compound; space group; system; theory; remark; result
ZrSe2; R-3m; +1.5% biaxial strain in the (0001) plane; rev-vdW-DF2; -; "ΔE vs. the undeformed cell 4.256 meV per atom; avg. in-plane stress (+ = tension) 1.764 GPa"
Pd3 Zn1; No. 221; (001) plane strained biaxially by +1.5%, remaining dimensions unchanged; PBEsol; without LO-TO splitting; highest optical phonon frequency at Γ 215 1/cm